First-principles data

harmonic transition-state theory on optB88-vdW//rev-vdW-DF2 run on NH3 + O → NH2 + OH reaction with all species adsorbed on Rh(100) (remark: the same calculation in rev-vdW-DF2 missed its lab check on barriers; the barrier may be too low, as DFT didn't follow the whole path) finished: log10 of the forward rate coefficient in s⁻¹ per surface site at 200 °C, for unit coverages of the reactants = 6.7, log10 of the forward rate coefficient in s⁻¹ per surface site at 300 °C, for unit coverages of the reactants = 7.4, log10 of the forward rate coefficient in s⁻¹ per surface site at 400 °C, for unit coverages of the reactants = 8.0, log10 of the reverse rate constant in s⁻¹ at 300 °C, per site at unit coverages = 7.1
harmonic transition-state theory on RPBE//rev-vdW-DF2 run on CH3CH(CH3)NH2* → CH3CH(CH3)NH* + H* step on a θ-CuAl2(101) slab with mixed Al/Cu termination finished: log10 kf(200 °C) in s⁻¹ = 2.8, log10 kf(300 °C) in s⁻¹ = 4.6, log10 kf(400 °C) in s⁻¹ = 5.9, log10 of the reverse rate constant in s⁻¹ at 300 °C, per site at unit coverages = 2.6, log10 γ at 300 °C, γ = reaction probability per gas-surface collision = -8.5
harmonic transition-state theory on rev-vdW-DF2 run on reaction Ni(CH2CHCH2)(Cp)* → Ni(CH2CCH2)(Cp)* + H* on Ni-terminated δ-Ni2Si(100) (axes b < a < c) precovered with 7.6 H per nm², supercell area of 1.05 nm² (remark: this method missed its lab check on clean surfaces' barriers; the layer rearranges into a higher form than its reference, and a lower one may exist; an adsorbate's ring lies on the surface, and has nearly left its metal; the surface itself rearranges; only an estimate, as no saddle converged; may be too fast, as any rise to the separated fragments isn't counted) finished: log10 kf(200 °C) in s⁻¹ = 4.5, log10 kf(300 °C) in s⁻¹ = 6.1, log10 kf(400 °C) in s⁻¹ = 7.2
harmonic transition-state theory on RPBE//rev-vdW-DF2 run on the reaction Hf(CH3O)(CH3)* → Hf(CH3)* + CH3O* on Si-terminated HfSi(210) (axes b < c < a) finished: log10 kf(200 °C) in s⁻¹ = -2.5, log10 kf(300 °C) in s⁻¹ = 0.2, log10 kf(400 °C) in s⁻¹ = 2.1, log10 of the reverse rate constant in s⁻¹ at 300 °C, per site at unit coverages = 7.2
harmonic transition-state theory on rev-vdW-DF2 run on SiH3CH3* → SiH2CH3* + H* on the Si-terminated tetragonal MoSi2(112) surface with 1.8 C6H6/nm² preadsorbed, supercell area of 1.65 nm² (remark: this method missed its lab check on clean surfaces' barriers) finished: log10 kf(200 °C) in s⁻¹ = 6.1, log10 kf(300 °C) in s⁻¹ = 7.1, log10 kf(400 °C) in s⁻¹ = 7.7
harmonic transition-state theory on RPBE//rev-vdW-DF2 run on the reaction Ru(EtCp)* → Ru* + (EtCp)* on Ru(10-15) (remark: an adsorbate's ring lies on the surface, and has nearly left its metal) finished: log10 kf(200 °C) in s⁻¹ = -0.2, log10 kf(300 °C) in s⁻¹ = 2.1, log10 kf(400 °C) in s⁻¹ = 3.7
harmonic transition-state theory on optB88-vdW//rev-vdW-DF2 run on reaction TiBr4* + Al* → TiBr3* + AlBr* on Al-terminated γ-TiAl(110) precovered with 17.5 Al per nm², supercell area of 1.37 nm² (remark: the same calculation in rev-vdW-DF2 missed its lab check on clean surfaces' barriers; may be too fast, as any rise to the separated fragments isn't counted) finished: log10 of the forward rate coefficient in s⁻¹ per surface site at 200 °C, for unit coverages of the reactants = 8.9, log10 of the forward rate coefficient in s⁻¹ per surface site at 300 °C, for unit coverages of the reactants = 9.6, log10 of the forward rate coefficient in s⁻¹ per surface site at 400 °C, for unit coverages of the reactants = 10.1
harmonic transition-state theory on RPBE//rev-vdW-DF2 run on splitting of chemisorbed AlHI into adsorbed AlI and a hydrogen adatom on Al-terminated NiAl(100) finished: log10 kf(200 °C) in s⁻¹ = 9.9, log10 kf(300 °C) in s⁻¹ = 10.5, log10 kf(400 °C) in s⁻¹ = 10.9, log10 of the reverse rate constant in s⁻¹ at 300 °C, per site at unit coverages = 7.1